First-principles data

At the RPBE level, the (11-20) surface of ScRhZrRuTe2 in R3m shows an E_ad of C using RPBE of 2.80 eV.
According to hybrid DFT (HSE06), Au7CuInNb in Cm has a cell volume per atom of 17.3 Å³/atom.
At the r²SCAN+U+rVV10 level, an O5SbV(010) slab in Pnma (remark: with the H2O split) shows a H2O adsorption energy (ΔE_ads) at a cationic metal or metalloid center of -1.29 eV and a ΔΔE_ads(H2O − NH3) at a metal/metalloid ion site of 0.49 eV.
At the r²SCAN+rVV10 level, BeCd2Te3 in Cc shows a cell volume per atom of 29.9 Å³/atom.